First-principles data

1. isolated neutral C–P atom pair, spin treatment: unrestricted, state: lowest found: scalar-relativistic ωB97M-V (remark: unlike r2SCAN's) number of unpaired electrons (nα − nβ) at r = 0.1 Å 1
2. isolated neutral Ba–Pb atom pair, spin treatment: unrestricted, state: lowest found: scalar-relativistic ωB97M-V (remark: unlike r2SCAN's) number of unpaired electrons (nα − nβ) at r = 0.7 Å 4
3. isolated neutral Al–Tc atom pair, spin treatment: unrestricted, state: lowest found: scalar-relativistic MP2 (remark: less sure, as one determinant describes the pair poorly; unlike r2SCAN's) number of unpaired electrons (nα − nβ) at r = 1.5 Å 2
4. isolated neutral Nb–Mo atom pair, spin treatment: unrestricted, state: lowest found: scalar-relativistic PBE0 (remark: unlike r2SCAN's) number of unpaired electrons (nα − nβ) at r = 0.4 Å 3
5. isolated neutral P–Ba atom pair, spin treatment: unrestricted, state: lowest found: scalar-relativistic r2SCAN (remark: spin-contaminated, so the true ground state's may differ) number of unpaired electrons (nα − nβ) at r = 0.25 Å 3, number of unpaired electrons (nα − nβ) at r = 0.3 Å 3
6. an isolated pair of neutral S and Co atoms, lowest electronic state found, spin-unrestricted: scalar-relativistic r2SCAN number of unpaired electrons (nα − nβ) at r = 0.2 Å 1, number of unpaired electrons (nα − nβ) at r = 0.25 Å 1, number of unpaired electrons (nα − nβ) at r = 0.3 Å 1, number of unpaired electrons (nα − nβ) at r = 0.4 Å 1, number of unpaired electrons (nα − nβ) at r = 0.45 Å 1, number of unpaired electrons (nα − nβ) at r = 0.5 Å 1
7. isolated neutral Al–Cr atom pair, spin treatment: unrestricted, state: lowest found: scalar-relativistic CCSD(T) (remark: less sure, as one determinant describes the pair poorly; unlike r2SCAN's) number of unpaired electrons (nα − nβ) at r = 0.9 Å 1
8. an isolated pair of neutral Fe and As atoms, lowest electronic state found, spin-unrestricted: scalar-relativistic LDA (remark: unlike r2SCAN's) number of unpaired electrons (nα − nβ) at r = 1 Å 1, number of unpaired electrons (nα − nβ) at r = 1.8 Å 1, number of unpaired electrons (nα − nβ) at r = 2 Å 3